Computed values

r2SCAN+rVV10 gives the band of the O-H stretch of OH bonded to Si (the lower in wavenumber of 2 such; 2 modes per cell) at the reacting site after the step O-HfCl3* + Me2NNH2 → O-HfCl2(NHNMe2)* + HCl (earlier: HfCl4 binds at O-H and loses Cl as HCl) on alpha-cristobalite SiO$_{2}$ (101) surface carrying 4.9 × 10¹⁴ single silanols/cm² (slab model with a cell area of 1.6 nm²) (remark: not checked against measurements; the product may have lower forms) a per-cell infrared absorption intensity for light polarized normal to the surface of 23 km/mol.